DFT results

## silicon, B–Pt complex (B_Si–Pt_Si), charge -1, Cs symmetry, local vibrational mode: the 2nd highest of 3
r2SCAN results
remark: less sure, as it changed much in a smaller cell
fraction of the mode's kinetic energy localized on the defect's B atom: 0.65
fraction of the mode's kinetic energy on a Si atom 2.09 Å from the defect's B atom: 0.13
fraction of the mode's kinetic energy on a Si atom 2.10 Å from the defect's B atom: 0.07
angular deviation from ⟨111⟩ of the motion of the boron atom in the defect: 17 deg

## 2H-tungsten diselenide, O–vacancy complex (O_Se–V_W), 2H polytype, at the measured lattice, charge 0, Cs symmetry, local vibrational mode: the 2nd highest of 4, an asymmetric W-O-W stretch
r2SCAN results
remark: the ground state's spin is unsure
fraction of the mode's kinetic energy localized on the defect's O atom: 0.94
angle of the mode eigenvector to the crystallographic c axis at the defect's oxygen atom: 90 deg

## baddeleyite-type hafnium oxide, N–N complex (N_O–N_O), charge +3, at a 3-fold site of O, C1 symmetry, local vibrational mode: the only one, mainly a stretch of N-N
r2SCAN results
fractional contribution of one of the defect's two nitrogen atoms to the kinetic energy of the mode: 0.50
fractional contribution to the mode's kinetic energy from the defect's other nitrogen atom: 0.50

## monoclinic ZrO2 in P21/c, C on O's site, charge -2, at a 4-fold site of O, C1 symmetry, local vibrational mode: the only one
r2SCAN results
remark: may lie within the host's longitudinal optical band
fraction of the mode's kinetic energy localized on the defect's C atom: 0.72

## 4H-SiC in P63mc, As on Si's site next to Mg on Si's site, 4H polytype, charge +1, Cs symmetry, local vibrational mode: the 4th highest of 4, mostly of atoms other than the defect's Mg, in a phonon gap
r2SCAN results
fraction of the mode's kinetic energy on a C atom 2.12 Å from the defect's Mg atom: 0.57
fraction of the mode's kinetic energy on a nearby Si atom (largest contribution among 3 such atoms): 0.08
fraction of the mode's kinetic energy on a nearby Si atom (2nd largest contribution among 3 such atoms): 0.07
fraction of the mode's kinetic energy on a nearby Si atom (3rd largest contribution among 3 such atoms): 0.07
fraction of the mode's kinetic energy localized on the defect's Mg atom: 0.03

## monoclinic gallium oxide, vacancy–H complex (V_Ga–H_i), charge -2, at a 4-fold site of Ga, 4-fold site of Ga and a 4-fold site of Ga, C1 symmetry, local vibrational mode: the 2nd highest of 2, a bend or wag of H across its bond to O
r2SCAN results
fraction of the mode's kinetic energy localized on the defect's H atom: 0.82
modal KE fraction (O neighbour, 0.97 Å from defect H): 0.13

## beta-Si3N4 in P63/m, Mg on Si's site, charge 0, Cs symmetry, local vibrational mode: the highest of 6, mostly of atoms other than the defect's Mg
r2SCAN results
remark: may lie within the host's longitudinal optical band
KE(N)/KE(mode) for N at 1.92 Å from defect Mg (higher ratio of 2 such atoms): 0.46
mode kinetic energy fraction on N at 1.92 Å from the defect Mg atom (lower value of 2 such neighbors): 0.31
fraction of the mode's kinetic energy on a nearby Si atom (largest contribution among 4 such atoms): 0.05
fraction of the mode's kinetic energy on a nearby Si atom (2nd largest contribution among 4 such atoms): 0.05
fraction of the mode's kinetic energy on a nearby Si atom (3rd largest contribution among 4 such atoms): 0.04
mode kinetic energy fraction on the 4th-largest contributor of 4 nearby Si atoms: 0.03

## c-indium oxide, Al–H complex (Al_In–H_i), charge +1, C1 symmetry, local vibrational mode: the 3rd highest of 4, a bend or wag of H across its bond to O
r2SCAN results
fraction of the mode's kinetic energy localized on the defect's H atom: 0.93
modal KE fraction (O neighbour, 0.98 Å from defect H): 0.03
angular deviation from ⟨110⟩ of the motion of the hydrogen atom in the defect: 9 deg

## cubic Y2O3 in Ia-3, Al on Y's site next to interstitial H, charge +1, C1 symmetry, local vibrational mode: the 2nd highest of 6, a bend or wag of H across its bond to O
r2SCAN results
remark: the structure may be metastable in r2SCAN
fraction of the mode's kinetic energy localized on the defect's H atom: 0.95
fraction of the mode's kinetic energy localized on the defect's Al atom: 0.02
angular deviation from ⟨100⟩ of the motion of the hydrogen atom in the defect: 6 deg

## aluminum nitride, vacancy–H complex (V_N–H_i), charge 0, Cs symmetry, local vibrational mode: the 3rd highest of 3, a bend or wag of H across its bonds to Al and Al
r2SCAN results
fraction of the mode's kinetic energy localized on the defect's H atom: 0.83
angle of the mode eigenvector to the crystallographic c axis at the defect's hydrogen atom: 9 deg

## zinc blende Si0.5Ge0.5, B in an interstitial position (B_i), an ordered alloy, charge +1, C3v symmetry, local vibrational mode: the 3rd highest of 3 found about its light atoms, mostly of atoms other than the defect's B, 2-fold degenerate, in a phonon gap
r2SCAN results
remark: the structure may be metastable in r2SCAN; further local modes may be missing
fraction of the mode's kinetic energy on a Si atom 2.02 Å from the defect's B atom: 0.41
fraction of the mode's kinetic energy localized on the defect's B atom: 0.05
mode kinetic energy fraction on the larger contributor of 2 nearby Ge atoms: 0.05
fraction of the mode's kinetic energy on a nearby Ge atom (smaller contribution of 2 such atoms): 0.05
mode kinetic energy fraction on the larger contributor of 2 nearby Si atoms: 0.04
fraction of the mode's kinetic energy on a nearby Si atom (smaller contribution of 2 such atoms): 0.04

## IGZO in P2/m, #10, N–vacancy complex (N_O–V_O), Ga and Zn ordered in rows, charge +1, Cs symmetry, local vibrational mode: the only one
r2SCAN results
fraction of the mode's kinetic energy localized on the defect's N atom: 0.86
fraction of the mode's kinetic energy on a Ga atom 1.85 Å from the defect's N atom: 0.04